{"compound": "RuSn2", "space_group": "I4/mcm", "system": "(100) surface, 15.9 Å film", "method": "MS-B86bl", "work function Φ [eV]": 4.20}
{"compound": "tetragonal PbCdZn₆Se₈", "space_group": "P4̄2m", "system": "Liᵢ⁰ center, 32-atom cell, from the pure elements", "method": "BEEF-vdW", "remark": "doubtful: it includes the strain energy of another functional's geometry", "formation energy E_f [eV]": 0.18}
{"compound": "tetragonal CaCu₂As₂", "space_group": "P4/nmm", "system": "(100) slab, 4.1 Å film", "method": "HSEsol", "average DOS within approximately ±0.2 eV of the Fermi level [states/eV per atom]": 0.375}
{"compound": "rhombohedral Ba₂AuCu", "space_group": "R3m", "method": "SevenNet-0 (machine-learned potential)", "lowest optical phonon frequency at Γ (imaginary shown as negative) [cm⁻¹]": 41.16}
{"compound": "orthorhombic K₂PtSb₂", "space_group": "Cmcm", "system": "(100) slab, 13.8 Å film", "method": "HSE06", "CBM depth below vacuum [eV]": 2.13}
{"compound": "hexagonal Zr₆PdSe₂", "space_group": "P6̄2m", "system": "(101̄0) slab, 6.4 Å film", "method": "r²SCAN+SOC", "average DOS within approximately ±0.2 eV of the Fermi level [states/eV per atom]": 1.387}
{"compound": "Ca4Cd3Ag", "space_group": "Im-3m", "method": "r²SCAN+SOC", "remark": "doubtful: it includes the strain energy of another functional's geometry", "enthalpy of formation [eV/atom]": -0.34}
{"compound": "hexagonal Hg₃AsS₄Br", "space_group": "P6₃mc", "system": "In_Hg center, 1 in 12", "method": "vdW-DF-C09", "remark": "doubtful", "net spin magnetisation per cell [μB]": 0.000, "maximum local spin moment [μB]": 0.000}